Calculated properties

When a neutral vacant As site (next to 4 In) in As8 Ga3 In5 (P3m1, No. 156) (32-atom cell) is calculated with r²SCAN, the average displacement of first-nearest-neighbor atoms away from the defect site is -0.257 Å and the largest displacement magnitude among host-lattice atoms is 0.480 Å.
We ran r²SCAN on a neutral In-on-Al antisite defect in Al1 In1 Zn1 Zr1 (Pmmm, No. 47) (32-atom cell) and found that its average displacement of first-nearest-neighbor atoms away from the defect site is 0.043 Å and its largest displacement magnitude among host-lattice atoms is 0.047 Å.